Within rev-vdW-DF2, ScGe₂SbS₅ (P3m1, trigonal) (+2% (0001) biaxial strain) is found to have an energy relative to the unstrained cell of 6.006 meV/atom and a mean in-plane stress, positive in tension of 2.286 GPa.